Simulation summary

Within DFT-PBE, N substituting for O (site 3 of 4) in Re2MoO9 in Cmmm (1 in 18) is found to have a substitution energy E_sub of 3.69 eV.
Sn-site Bi (Bi_Sn) in ordered Sn0.125Si0.375Ge0.5 in P3m1 (on 1 of 4 sublattice sites) was studied in DFT-PBE (remark: doubtful: it includes the strain energy of another functional's geometry), where its substitution energy E_sub equals 0.87 eV.
Within DFT (LDA), Te-site Sb (Sb_Te) (next to 3 Sc) in Sc2Ge2Te5 in P-3m1 (on 1 of 20 sublattice sites) (remark: doubtful: it includes the strain energy of another functional's geometry) is found to have a substitution energy E_sub of 1.88 eV.
Si-site In (In_Si) in hexagonal WSi2 (on 1 of 18 sublattice sites) was studied in AM05 (remark: doubtful: it includes the strain energy of another functional's geometry), where its substitution energy E_sub equals 2.26 eV.